Simulation summary

diffusion of Al along the (20-21)[1-210] symmetric tilt GB in hcp Ru / RPBE (remark: the same calculation in r2SCAN missed its lab check) / activation energy for diffusion along [1-210] (including any defect formation energy): 2.82 eV / activation energy for diffusion along [10-1-4] (including any defect formation energy): 4.17 eV / minimum activation energy over directions, referenced to bulk diffusion: -1.62 eV / minimum Q_gb plus segregation energy, relative to lattice diffusion: -2.19 eV
W diffusion along the Σ11 (113)[1-10] symmetric tilt grain boundary in fcc Rh / PBEsol (remark: the same calculation in r2SCAN missed its lab check) / activation energy for diffusion along [1-10] (including any defect formation energy): 2.84 eV / activation energy for diffusion along [33-2] (including any defect formation energy): 3.89 eV / minimum activation energy over directions, referenced to bulk diffusion: -1.60 eV / minimum Q_gb plus segregation energy, relative to lattice diffusion: -1.61 eV
H diffusion along the Σ9 (114)[1-10] symmetric tilt grain boundary in fcc Ir / RPBE (remark: the same calculation in r2SCAN missed its lab check) / activation energy for diffusion along [1-10] (including any defect formation energy): 0.11 eV / activation energy for diffusion along [22-1] (including any defect formation energy): 0.96 eV / minimum activation energy over directions, referenced to bulk diffusion: -0.20 eV / minimum Q_gb plus segregation energy, relative to lattice diffusion: -0.91 eV
Al diffusion along the coincidence interface of Cu(111) with Ta-terminated trigonal Ta2N(0001), matched at 13:9 surface cells, rotated by 13.9°, Ta2N strained by -1.2% and -1.2% / RPBE (remark: the same calculation in r2SCAN missed its lab check; an idealized interface) / activation energy for diffusion along [-101] (including any defect formation energy): 1.40 eV / activation energy for diffusion along [1-21] (including any defect formation energy): 1.40 eV / minimum activation energy over directions, referenced to bulk diffusion: -0.24 eV / minimum Q_gb plus segregation energy, relative to lattice diffusion: -0.49 eV
Ru diffusion along the Σ3 (112)[1-10] symmetric tilt grain boundary in fcc Cu / PBEsol (remark: the same calculation in r2SCAN missed its lab check) / activation energy for diffusion along [1-10] (including any defect formation energy): 1.56 eV / activation energy for diffusion along [11-1] (including any defect formation energy): 1.90 eV
Ru diffusion along the coincidence interface of Cu(111) with two sheets of graphene, matched at 12:13 surface cells, rotated by 16.1°, graphene strained by -1.5% and -1.5% / RPBE+D4 (remark: the same calculation in r2SCAN missed its lab check; an idealized interface) / activation energy for diffusion along [-101] (including any defect formation energy): 2.29 eV / activation energy for diffusion along [1-21] (including any defect formation energy): 2.29 eV
C diffusion along the coincidence interface of Cu(111) with W(110), matched at 10:8 surface cells, rotated by 5.3°, W strained by -0.3% and -2.3% / RPBE (remark: the same calculation in r2SCAN missed its lab check; an idealized interface) / activation energy for diffusion along [-101] (including any defect formation energy): 1.12 eV / activation energy for diffusion along [1-21] (including any defect formation energy): 1.10 eV / minimum activation energy over directions, referenced to bulk diffusion: 0.04 eV / minimum Q_gb plus segregation energy, relative to lattice diffusion: -1.95 eV
boron diffusion along the CSL heterointerface of Cu(111) and β-phase Si3N4(0001), 9:1 heterointerface supercell, azimuthal angle 0°, misfit strain of -0.3% and -0.3% accommodated in Si3N4 / PBEsol (remark: the same calculation in r2SCAN missed its lab check; an idealized interface; a path might leave an antisite behind) / activation energy for diffusion along [-101] (including any defect formation energy): 1.20 eV / activation energy for diffusion along [1-21] (including any defect formation energy): 1.20 eV / minimum activation energy over directions, referenced to bulk diffusion: 0.23 eV / minimum Q_gb plus segregation energy, relative to lattice diffusion: -0.77 eV
Sn diffusion along the symmetrical [1-10] tilt boundary (Σ = 3, (112) boundary plane) in body-centred cubic Mo / r2SCAN (remark: this method missed its lab check) / activation energy for diffusion along [1-10] (including any defect formation energy): 3.96 eV / activation energy for diffusion along [11-1] (including any defect formation energy): 3.69 eV / minimum activation energy over directions, referenced to bulk diffusion: -0.46 eV / minimum Q_gb plus segregation energy, relative to lattice diffusion: -0.72 eV
Si diffusion along the Σ17 (530)[001] symmetric tilt grain boundary in bcc W / RPBE (remark: the same calculation in r2SCAN missed its lab check) / activation energy for diffusion along [001] (including any defect formation energy): 1.95 eV / activation energy for diffusion along [3-50] (including any defect formation energy): 2.99 eV
Si self-diffusion along the Σ19 (331)[1-10] symmetric tilt grain boundary in diamond-cubic Si, charge 0 / DD-PBE0 (remark: not checked against measurements) / activation energy for diffusion along [1-10] (including any defect formation energy): 2.89 eV / activation energy for diffusion along [11-6] (including any defect formation energy): 3.95 eV
Hf diffusion along the coincidence interface of Rh(111) with Ti-terminated TiN(111), matched at 16:13 surface cells, rotated by 13.9°, TiN strained by -0.4% and -0.4% / PBEsol (remark: the same calculation in r2SCAN missed its lab check; an idealized interface; metastable, as the host can rebuild around the defect) / activation energy for diffusion along [-101] (including any defect formation energy): 3.47 eV / activation energy for diffusion along [1-21] (including any defect formation energy): 3.47 eV / minimum activation energy over directions, referenced to bulk diffusion: -0.40 eV / minimum Q_gb plus segregation energy, relative to lattice diffusion: -0.40 eV
O diffusion along the coincidence interface of Cu(111) with N-terminated wurtzite AlN(000-1), 13:9 heterointerface supercell, azimuthal angle 13.9°, misfit strain of -2.2% and -2.2% accommodated in AlN / RPBE (remark: the same calculation in r2SCAN missed its lab check; an idealized interface; some host atoms leave their sites in the lowest form; the cell's two interfaces act on each other across the thin layer) / activation energy for diffusion along [-101] (including any defect formation energy): 0.44 eV / activation energy for diffusion along [1-21] (including any defect formation energy): 0.44 eV / minimum activation energy over directions, referenced to bulk diffusion: -0.02 eV / minimum Q_gb plus segregation energy, relative to lattice diffusion: -0.98 eV